Computed values

- RuCp2 adsorbed on bare zinc-blende ZnS(110), coverage 0.82 per nm², intact: r²SCAN+rVV10 shortest bond from adsorbate C to surface Zn 2.44 angstrom, largest Ru-C bond length change, adsorbed minus free molecule -0.021 angstrom, largest Δd(C-C) on adsorption 0.016 angstrom